Calculated properties

[DFT (r2SCAN)] tetragonal Ba4AsP (space group P4/mmm, #123): volume = 39 Å3/atom
[hybrid DFT (HSE06)] VIrGe (space group F-43m): calculated minimum direct band gap = 1.919 eV
[hybrid DFT (HSE06)] MgY2Li (space group P4mm): DOS within ~0.2 eV of E_F = 1.087 states/eV per atom, average v_F = 2.642 10⁵ m/s
[HISS] Ta3W2Ru (space group Cmm2): DOS within ~0.2 eV of E_F = 0.534 states/eV per atom